{"compound": "Rb2ZnSnSe4", "space_group": "I-42m", "method": "r2SCAN+rVV10", "distance between the nearest zinc and selenium atoms [Å]": 2.52, "distance between the nearest tin and selenium atoms [Å]": 2.55, "Rb–Rb nearest-neighbor distance [Å]": 3.37}
{"compound": "MgPd3Sn3", "space_group": "R-3", "method": "DFT-r2SCAN", "reflectivity (450 nm) [%]": 60, "reflectivity (550 nm) [%]": 54, "reflectivity (633 nm) [%]": 52, "reflectivity (650 nm) [%]": 52}
{"compound": "C8H10CdCl2N4", "space_group": "Pc", "method": "DFT-HSE06", "calculated bandgap [eV]": 4.93}
{"compound": "Ba2Ag5AmS6", "space_group": "C2/m", "method": "DFT-r2SCAN", "magnetic moment per atom [Bohr magnetons per atom]": 0.43}
{"compound": "Ca2H3B5O11", "space_group": "C2", "method": "r2SCAN shifted to the HSE06 gap", "refractive index n for 589 nm light polarised at 61° to the c axis": 1.61, "RI at 589 nm (along b)": 1.62, "refractive index n at 24° from [100] (λ = 589 nm)": 1.66, "expt.": "Ca2H3B5O11 (tyretskite, P-1): refractive index = 1.642 (at 589 nm, middle principal value)"}
{"compound": "Ba2CuPtO6", "space_group": "P-3m1", "method": "DFT-r2SCAN", "Θ_CW [K]": 175}
{"compound": "NdMgPt", "space_group": "P-62m", "method": "DFT-r2SCAN", "interband ε_2 at 0.5 eV": 73, "interband ε_2 at 0.75 eV": 52, "interband ε_2 at 1 eV": 39, "interband ε_2 at 1.25 eV": 27, "interband ε_2 at 1.5 eV": 17, "interband ε_2 at 2 eV": 20}
{"compound": "Zr4CuN2", "space_group": "Cmcm", "method": "DFT-r2SCAN", "mean atoms-in-molecules (AIM) charge on Zr [e]": 1.45, "mean atoms-in-molecules (AIM) charge on Cu [e]": -1.84, "mean atoms-in-molecules (AIM) charge on N [e]": -1.98}
{"compound": "ZnNbF6", "space_group": "P-1", "method": "DFT-r2SCAN", "E_f [eV atom⁻¹]": -3.00}
{"compound": "ZrCo3Ga2", "space_group": "P-3m1", "method": "DFT-r2SCAN", "distance between the nearest cobalt and gallium atoms [Å]": 2.44, "distance between the nearest zirconium and cobalt atoms [Å]": 2.59}
{"compound": "La6Mg23P", "space_group": "Fm-3m", "method": "DFT-r2SCAN", "colour parameter L*": 86, "a* (CIELAB colour)": -1, "color parameter b*": 9, "CIE 1976 a,b chroma": 9}
{"compound": "Rb2HgNpBr6", "space_group": "R3", "method": "r2SCAN+U", "⟨V_Bader⟩(Rb) [Å^3]": 30.2, "⟨V_Bader⟩(Hg) [Å^3]": 46.6, "⟨V_Bader⟩(Np) [Å^3]": 19.6, "⟨V_Bader⟩(Br) [Å^3]": 43.0}
{"compound": "Mg3Fe4V6O24", "space_group": "P-1", "method": "r2SCAN+U", "elastic constant C45 [GPa]": 1.0, "elastic constant C46 [GPa]": -5.2, "elastic constant C56 [GPa]": 3.8}
{"compound": "NaGaThCl6", "space_group": "P42nm", "method": "r2SCAN+rVV10", "Cl 3p electron count per atom (filled states)": 5.4, "occupied Cl 3p band center relative to the valence band maximum [eV]": -2.48}
{"compound": "CsZn2(BO3)Cl2", "space_group": "R32", "method": "DFT-HSE06", "calculated smallest valence-to-conduction band separation at the same k-point [eV]": 6.00, "calculated E_g^SOC [eV]": 5.63}
{"compound": "Ni5Zn2Al", "space_group": "I4/mmm", "method": "DFT-r2SCAN", "interband ε_2 at 3 eV": 8.3, "interband ε_2 at 5 eV": 9.1}